Simulation summary

| compound | space group | case | method | remark | result |
|---|---|---|---|---|---|
| Cu4TiGeSe3S3 | Cm | 2 + 2 superlattice | r2SCAN | - | V/N 20 Å³ per atom |
| cubic VFe | Pm-3m | - | PBEsol+DMFT | - | largest local d moment surviving at long times in the paramagnet 0.749 μB; largest instantaneous d-shell moment m_inst 1.878 μB; quasiparticle mass enhancement 1.902 |
| tetragonal SnGeSi6 | I-4 | SL with (m, n) = (3, 3) | PBEsol | - | mh* (harmonic average over directions) 0.186 mₑ |
| tetragonal TaCoMo | P-4m2 | SL with (m, n) = (2, 2) | PBEsol | - | density 12.83 g/cm³; average nearest-neighbor distance 2.561 Å; cell length a 4.963 Å; unit cell dimension c 7.057 Å; average distance between Mo and its 6 nearest neighbours 2.523 Å; average distance between Co and its 6 nearest neighbours 2.451 Å |
| Hf2Cu2SnSiP2 | P-4m2 | - | HISS+SOC | - | calculated energy gap 0.0 eV |
| tetragonal Ti2TaMoGeSi | P4mm | SL with (m, n) = (1, 1) | r2SCAN | - | V/N 15 Å³ per atom |
| orthorhombic PtGeO | Pca2_1 | - | PBEsol | - | formation energy per atom -0.9 eV per atom |
| trigonal TiNbPd4Al2 | P-3m1 | SL with (m, n) = (2, 2) | r2SCAN | - | calculated energy gap 0.0 eV |
| monoclinic Hf2V4AsP | C2/m | SL with (m, n) = (2, 2) | r2SCAN | - | formation energy per atom -0.7 eV per atom |
| rhombohedral CdHgS2 | R-3m | - | SCAN+rVV10 | - | formation energy per atom -0.4 eV per atom |
| orthorhombic TiMnV4Mo2 | Pmmn | SL with (m, n) = (2, 2) | PET-OMat-S (machine-learned potential) | - | formation energy per atom -0.1 eV per atom |
| monoclinic Bi2VSbO8 | P2/c | SL with (m, n) = (2, 2) | HSE06 | - | V/N 13 Å³ per atom |
| orthorhombic ZnIn2GeAs2P2 | Fmm2 | SL with (m, n) = (1, 1) | PBEsol | - | V/N 24 Å³ per atom |
| hexagonal NbIr3 | P6_3/mmc | - | r2SCAN | - | formation energy per atom -0.7 eV per atom |
| tetragonal TaNb3Co4 | I4mm | - | r2SCAN | - | D(E) averaged from about 0.4 eV below to about 0.4 eV above EF 1.147 states/eV per atom |
| trigonal ReWTe4 | P-3m1 | SL with (m, n) = (2, 2) | LDA | - | D(E) averaged from about 0.4 eV below to about 0.4 eV above EF 0.547 states/eV per atom; largest single-site spin moment (m_max) 0.000 μB |
| La2Se3 | P21/m | - | PBEsol | - | strong-absorption onset (α = 10 μm⁻¹) 2.236 eV; reflectance (589 nm) 31.71 %; real part of the complex refractive index at 589 nm 3.547; extinction coefficient at 589 nm 0.320; real part of the complex refractive index at 193 nm 1.715; extinction coefficient at 193 nm 2.307 |
| cubic HfPdNiZn | F-43m | - | OFR2 | - | D(E) averaged from about 0.4 eV below to about 0.4 eV above EF 0.610 states/eV per atom |
| MoWPt4 | Pmmn | 2 + 2 superlattice | PBEsol | - | D(E) averaged from about 0.4 eV below to about 0.4 eV above EF 0.548 states/eV per atom |
| ZrS | P63/mmc | - | PET-MAD-S 1.6 (machine-learned potential) | - | formation energy per atom -1.8 eV per atom |
| AlGaTe3 | Imm2 | 1 + 1 superlattice | r2SCAN | - | calculated energy gap 1.2 eV |
| tetragonal CoAu2Ni2 | I4mm | - | PBEsol | - | cell length a 2.721 Å; unit cell dimension c 17.70 Å; density 14.46 g/cm³; average nearest-neighbor distance 2.549 Å; average distance between Au and its 12 nearest neighbours 2.690 Å |
| cubic MgNbFe2 | Fm-3m | - | PBEsol | - | D(E) averaged from about 0.4 eV below to about 0.4 eV above EF 1.033 states/eV per atom; spin polarisation of the electronic states near the Fermi level -39.17 %; largest single-site spin moment (m_max) 0.446 μB; ω_max(Γ) of the simulation cell 360.9 cm^-1 |
| monoclinic Zn2In2As2SeS | Pm | SL with (m, n) = (1, 1) | r2SCAN | - | mh* (harmonic average over directions) 0.143 mₑ |
| tetragonal Nb6GeSb | P-4m2 | SL with (m, n) = (2, 2) | vdW-DF-cx | - | D(E) averaged from about 0.4 eV below to about 0.4 eV above EF 0.959 states/eV per atom |
| trigonal CrMoP2 | P-3m1 | SL with (m, n) = (1, 1) | LDA | - | V/N 13 Å³ per atom |
| hexagonal BaZrAs2 | P6_3/mmc | - | PBEsol | - | formation energy per atom -1.1 eV per atom |
| Mn2AlGa | P4/mmm | - | LDA | - | calculated energy gap 0.0 eV |
| trigonal Co2AlSi2 | P-3m1 | - | r2SCAN | - | V/N 12 Å³ per atom |
| orthorhombic Y2Cr2In | Cmmm | - | r2SCAN | - | D(E) averaged from about 0.4 eV below to about 0.4 eV above EF 0.943 states/eV per atom |
| trigonal Mn2Co2SiGe | P-3m1 | SL with (m, n) = (2, 2) | r2SCAN | doubtful | orbital moment of the most magnetic element 0.005 μB |
| tetragonal MgTaPt2 | P4/mmm | - | MACE-MPA-0 (machine-learned potential) | - | formation energy per atom -0.8 eV per atom |